DFT results

crystal; symmetry; case; functional; remark; result
SrAg₂; Imma; +1% (001) biaxial strain; r2SCAN; -; computed E_gap 0.00 eV
K2Fe3PdO6; R-3m; -; PBE+U; -; atomic volume 17.0 A^3/atom
KCNSe; Pbcm; -; LAK; -; computed Eg^dir 4.212 eV
BiSi₂NbO₈; I4̄m2; +0.75% uniaxial strain parallel to [001]; PBE; -; "hole effective mass mh* harmonically averaged over directions 0.580 mₑ; E_strain 0.675 meV per atom; uniaxial stress (+ tensile, − compressive) 2.540 GPa"
ordered Cd₀.₇₅Zn₀.₂₅Se; P2₁; -; Stillinger-Weber (force field); -; lowest zone-centre optic mode frequency (negative when imaginary) 74.86 1/cm
Ta3VSe10; Amm2; -; PBEsol; -; computed Eg^dir 0.201 eV
Ge3Si3N8; C2; +2.25% biaxial strain in the (010) plane; HSE06@PBE; -; computed Eg^dir 3.906 eV
lead zirconium oxide (PbZrO₃); P4mm; -1.5% (001) biaxial strain; PET-MAD-S 1.6 (machine-learned potential); without LO-TO splitting; highest-frequency Γ mode without LO–TO splitting 571 1/cm